Calculated properties

With r²SCAN, we obtain for a Mo interstitial (Mo_i) in monoclinic HfO2 (spin magnetic moments of 0 and 1 μB in charge states +6 and +5, respectively) (remark: an unsure charge correction; one charge would lose its carrier to a band; the host also self-traps holes; such barriers missed their lab check, and real ones can be far lower) a classical barrier to hole trapping by the defect in charge state +5, from configuration-coordinate curves of 0.30 eV and an Eb (Marcus), hole capture, q = +5 of 0.30 eV.
With DD-r2SCAN, we obtain for a C-site vacancy (V_C) in 4H-SiC (C_k site, net magnetic moment 1 μB when the charge is -1 and 0 μB when it is -2) (remark: one charge is never the lowest (negative U); this level is far from its measurements; such barriers missed their lab check, and real ones can be far lower) a classical electron trapping barrier from configuration-coordinate potential energy curves, defect charge -1 before capture of 0.01 eV, an electron capture barrier from Marcus theory (initial charge state -1) of 0.00 eV and an Eb (Marcus), hole capture, q = -2 of 1.76 eV.
With HISS, we obtain for Pd on Zn's site in wurtzite ZnO (space group P63mc) (net spin 2 μB at charge +2 and 3 μB at charge +1) (remark: a lower electronic state was found; one vibration describes it poorly; such barriers missed their lab check, and real ones can be far lower) a classical electron trapping barrier from configuration-coordinate potential energy curves, defect charge +2 before capture of 0.71 eV and a classical barrier to hole trapping by the defect in charge state +1, from configuration-coordinate curves of 0.62 eV.
With HSE06, we obtain for Si at the Zr position (Si_Zr) in m-ZrO2 (net magnetization 1 μB (q = +1), 0 μB (q = 0), metastable geometry for q = +1) (remark: the host also self-traps holes; from an extrapolated curve; such barriers missed their lab check, and real ones can be far lower) a classical barrier to hole trapping by the defect in charge state 0, from configuration-coordinate curves of 0.05 eV and an Eb (Marcus), hole capture, q = 0 of 0.07 eV.